* Hf3Te2(001) (I4/mmm) on Cu3VSe4(100) (P-43m): r2SCAN+rVV10 interface dipole -1.16 eV
* La2Au2Zn (space group P4/mbm), 197Au Mössbauer spectrum: DFT-r2SCAN quadrupole splitting (Au) 2.36 mm/s, field gradient Vzz (Au) 22.2 ×10²¹ V/m², field gradient's asymmetry (Au) 0.17